{"formula": "WBe12", "sg": "I4/mmm", "case": "(310) surface", "xc": "r2SCAN meta-GGA", "surface energy [J m⁻²]": 2.54}